DFT results

| crystal | space group | method | result |
|---|---|---|---|
| cesium magnesium zinc phosphide CsMg2Zn2P3 | P-4m2, #115 | DFT (r2SCAN) | electronic band gap at the r2SCAN level without SOC 1.50 eV |
| intermetallic TaNiRuIr | Pmmm, #47 | DFT (r2SCAN) | spectral reflectance R(λ) at 450 nm 65 %; spectral reflectance R(λ) at 550 nm 60 %; spectral reflectance R(λ) at 633 nm 59 %; spectral reflectance R(λ) at 650 nm 59 % |
| intermetallic TiIr2Cu | P4/mmm, #123 | DFT (r2SCAN) | spectral reflectance R(λ) at 450 nm 66 %; spectral reflectance R(λ) at 550 nm 65 %; spectral reflectance R(λ) at 633 nm 61 %; spectral reflectance R(λ) at 650 nm 60 % |
| Al2InRhSc3Ge2 | Amm2, #38 | DFT (r2SCAN) | second-order elastic constant C44 65.8 GPa; second-order elastic constant C55 88.8 GPa; second-order elastic constant C66 91.1 GPa |
| intermetallic CaLa2Rh | P6_3/mmc, #194 | DFT (r2SCAN) | cell volume per atom 37 Å³ per atom |
| MgV4O20P4 | P1, #1 | r2SCAN+U | energy above hull (E_hull) 40 meV/atom; density ρ 3.33 g/cc |
| Ba3In2(AsO4)4 | P21/c | DFT (r2SCAN) | electron density-of-states effective mass 0.42 mₑ; effective DOS Nc (T = 300 K) 6.9e+18 cm^-3; spacing of the two lowest CBs 1.56 eV; effective mass of a hole (m*h) 7.4 mₑ; hole DOS mass mdh 7.1 mₑ; effective density of states in the valence band at 300 K 4.8e+20 cm^-3 |
| magnesium platinum antimonide Mg3Pt12Sb | P4/mmm, #123 | DFT (r2SCAN) | plasma frequency ωp 4.03 eV; root mean square (RMS) electron velocity on the Fermi surface 3.66 ×10⁵ m/s; bulk resistivity × electron mean free path 12.2 ×10⁻¹⁶ Ω m²; minimum plasma energy ħω_p 3.02 eV; highest plasma frequency ωp in any direction 4.44 eV; product of resistivity and electron mean free path along the most favourable axis 10.1 ×10⁻¹⁶ Ω m² |
| thallium copper aluminum fluoride TlCuAlF6 | C2, #5 | r2SCAN+U | electric field gradient (EFG) Vzz at thallium nuclei -8.71 ×10²¹ V/m²; asymmetry parameter of the electric field gradient at Tl 0.17; electric field gradient (EFG) Vzz at copper nuclei 29.6 ×10²¹ V/m²; asymmetry parameter of the electric field gradient at Cu 0.01; absolute value of the nuclear quadrupole coupling constant of copper 158 MHz; highest Cu NQR frequency 78.8 MHz |
| intermetallic WCrPt14 | P4/mmm, #123 | DFT (r2SCAN) | density of states at the Fermi energy 0.95 per eV per atom |
| C4H10K2O12P4Zn2 | P-1, #2 | r2SCAN+rVV10 shifted to the HSE06 gap | n (λ = 589 nm, E at 17° to b) 1.61; refractive index for 589 nm light polarised at an angle of 38° to the a-axis 1.61; refractive index (589 nm, 45° from c) 1.64 |
| CsRbV2Br8 | R-3 | r2SCAN+U+rVV10 | effective density of states in the valence band at 300 K 5.5e+20 cm^-3; VB1–VB2 splitting in the spin channel of the VBM 0.01 eV; absolute VBM↑–VBM↓ separation 1.17 eV |